First-principles data

- Cs2ZrI3Cl3 in Fmm2, Te substituting for Cl (site 2 of 2), 16.7% Te: LDA (remark: doubtful: the moment doesn't fit the electron count, so bands are partly filled on this k-mesh) total magnetization of the cell 0.689 μ_B, largest atomic spin magnetic moment 0.218 μ_B
- TaSi2 in No. 153, Mg substituting for Ta (Mg_{Ta}), 1/9 substitution: OFR2 (remark: doubtful: it includes the strain energy of another functional's geometry) substitution energy 2.60 eV
- Cu3RuY4 in No. 123, (110) face, 4.8 Å thick layer: r2SCAN+SOC density of states within about 0.2 eV of the Fermi energy 0.809 states/eV per atom
- Ag6Pd2Mg in No. 12: PBEsol (remark: without LO-TO splitting) maximum zone-center phonon frequency (no LO-TO splitting) 248 cm-1
- CdClI in P21/m, sheet, 2 layers: r2SCAN+D3(BJ) conduction band minimum below the vacuum level 3.46 eV
- ordered In0.375Ga0.125Al0.5N in No. 6, neutral Al vacancy (V_{Al}) (site 3 of 4), 32-atom supercell: r²SCAN calculated largest eigenvalue gap in the neighborhood of the Fermi level 0.326 eV, calculated energy gap between occupied and unoccupied states 0.326 eV
- MnK2GeF6 in No. 148, Ag substituting for Ge (Ag_{Ge}), 1/4 substitution: HSE06 (remark: doubtful: it includes the strain energy of another functional's geometry) substitution energy 1.68 eV
- CoGe in No. 62, (100) face, 8.0 Å thick layer: r²SCAN near-EF spin polarization -11.99 %, largest atomic spin magnetic moment 1.616 μ_B